First-principles data

a Ge2 Ni3 Sr1(10-10) slab [No. 194] (3.5 Å thick layer) was studied in SevenNet-0 (machine-learned potential), where its surface energy equals 1.4 J/m².
an Au1 Sb1 Sr1 Te3(010) slab [No. 11] (11.0 Å thick layer) was studied in rSCAN (remark: doubtful: it includes the strain energy of another functional's geometry), where its surface energy equals 0.3 J/m².
Within PBEsol, a Ca1 Pt2 Y1(110) slab [No. 225] (12.1 Å thick layer) is found to have a surface energy of 1.0 J/m².
an Ag2 In3(100) slab [No. 127] (7.5 Å thick layer) was studied in r2SCAN, where its surface energy equals 0.5 J/m².